Simulation summary

## adsorbate-free hexagonal La2O3(0001), Hf atom (bonded to 4 Cl, and to O of the surface) of intact adsorbed HfCl4, adsorbed at an areal density of 0.83/nm²
r2SCAN+rVV10 results
shortest bond length Hf-Cl: 2.37 Å
longest bond length Hf-Cl: 2.54 Å
bond length Hf-O (to the surface): 1.89 Å
height above the adsorbate-free surface's top heavy atom: 2.3 Å